First-principles data

Laves phase RbBi₂ by r2SCAN+rVV10 -> spin polarisation of the current, negative for the minority spin 0.00 %, root-mean-square Fermi velocity 12.06 10⁵ m/s, lowest plasma frequency of any direction 6.54 eV, resistivity times mean free path 14.4 10⁻¹⁶ Ω m², resistivity times mean free path, along the best axis 14.4 10⁻¹⁶ Ω m², resistivity times mean free path, along the worst axis 14.4 10⁻¹⁶ Ω m²
TlSn₂Te₃ (Immm) by r2SCAN+rVV10 -> spin polarisation of the current, negative for the minority spin 0.00 %, root-mean-square Fermi velocity 6.74 10⁵ m/s, lowest plasma frequency of any direction 3.35 eV, resistivity times mean free path 21.0 10⁻¹⁶ Ω m², resistivity times mean free path, along the best axis 13.6 10⁻¹⁶ Ω m², resistivity times mean free path, along the worst axis 28.9 10⁻¹⁶ Ω m²
K₅Bi₂Sb₂ (C2/m) by r2SCAN+rVV10 -> spin polarisation of the current, negative for the minority spin 0.00 %, root-mean-square Fermi velocity 3.21 10⁵ m/s, lowest plasma frequency of any direction 0.48 eV, resistivity times mean free path 113.7 10⁻¹⁶ Ω m², resistivity times mean free path, along the best axis 46.7 10⁻¹⁶ Ω m², resistivity times mean free path, along the worst axis 601.5 10⁻¹⁶ Ω m²
Ta₂CoAl₈ (P4/mmm) by r²SCAN -> spin polarisation of the current, negative for the minority spin 0.00 %, lowest plasma frequency of any direction 3.75 eV, highest plasma frequency of any direction 5.20 eV, resistivity times mean free path 12.3 10⁻¹⁶ Ω m², resistivity times mean free path, along the best axis 10.6 10⁻¹⁶ Ω m², resistivity times mean free path, along the worst axis 17.9 10⁻¹⁶ Ω m²
Ba₄SI₃ (R-3m) by r²SCAN -> spin polarisation of the current, negative for the minority spin 0.00 %, lowest plasma frequency of any direction 2.47 eV, highest plasma frequency of any direction 3.32 eV, resistivity times mean free path 29.6 10⁻¹⁶ Ω m², resistivity times mean free path, along the best axis 26.1 10⁻¹⁶ Ω m², resistivity times mean free path, along the worst axis 40.3 10⁻¹⁶ Ω m²
Ti₆N (P-31m) by r²SCAN -> spin polarisation of the current, negative for the minority spin 0.00 %, lowest plasma frequency of any direction 2.06 eV, highest plasma frequency of any direction 2.58 eV, resistivity times mean free path 21.0 10⁻¹⁶ Ω m², resistivity times mean free path, along the best axis 15.4 10⁻¹⁶ Ω m², resistivity times mean free path, along the worst axis 25.8 10⁻¹⁶ Ω m²
Sc₅Ga₂Sb₂ (Cmce) by r²SCAN -> spin polarisation of the current, negative for the minority spin 68 %, lowest plasma frequency of any direction 0.82 eV, highest plasma frequency of any direction 1.44 eV, resistivity times mean free path 65.9 10⁻¹⁶ Ω m², resistivity times mean free path, along the best axis 46.3 10⁻¹⁶ Ω m², resistivity times mean free path, along the worst axis 130.5 10⁻¹⁶ Ω m²
Sr₂ZrNb₄O₉ (P4/mmm) by r²SCAN -> spin polarisation of the current, negative for the minority spin 0.00 %, lowest plasma frequency of any direction 0.83 eV, highest plasma frequency of any direction 2.59 eV, resistivity times mean free path 45.4 10⁻¹⁶ Ω m², resistivity times mean free path, along the best axis 33.6 10⁻¹⁶ Ω m², resistivity times mean free path, along the worst axis 150.7 10⁻¹⁶ Ω m²
Pd3Bi2Te2 (C2/m) by r2SCAN+rVV10 -> spin polarisation of the current, negative for the minority spin 0.00 %, root-mean-square Fermi velocity 6.10 10⁵ m/s, lowest plasma frequency of any direction 3.27 eV, resistivity times mean free path 27.3 10⁻¹⁶ Ω m², resistivity times mean free path, along the best axis 25.4 10⁻¹⁶ Ω m², resistivity times mean free path, along the worst axis 28.7 10⁻¹⁶ Ω m²
Hf₃ZrN₄ (Pm-3m) by r²SCAN -> spin polarisation of the current, negative for the minority spin 0.00 %, lowest plasma frequency of any direction 9.03 eV, highest plasma frequency of any direction 9.03 eV, resistivity times mean free path 6.8 10⁻¹⁶ Ω m², resistivity times mean free path, along the best axis 6.8 10⁻¹⁶ Ω m², resistivity times mean free path, along the worst axis 6.8 10⁻¹⁶ Ω m²
Mg₂PdIn (F-43m) by r²SCAN -> spin polarisation of the current, negative for the minority spin 0.00 %, lowest plasma frequency of any direction 6.95 eV, highest plasma frequency of any direction 6.95 eV, resistivity times mean free path 12.4 10⁻¹⁶ Ω m², resistivity times mean free path, along the best axis 12.4 10⁻¹⁶ Ω m², resistivity times mean free path, along the worst axis 12.4 10⁻¹⁶ Ω m²
Sc₂Cu₂P₃ (R-3m) by r²SCAN -> spin polarisation of the current, negative for the minority spin 0.00 %, lowest plasma frequency of any direction 2.21 eV, highest plasma frequency of any direction 3.59 eV, resistivity times mean free path 22.5 10⁻¹⁶ Ω m², resistivity times mean free path, along the best axis 18.9 10⁻¹⁶ Ω m², resistivity times mean free path, along the worst axis 36.9 10⁻¹⁶ Ω m²